Calculations on an In₂S₃ monolayer (α-In₂Se₃ prototype) (εxx = εyy = -4%, uniform P → −P switching in a fixed cell) with LDA (remark: not checked against measurements) yield a switching barrier of 6.66 meV per 5-atom cell.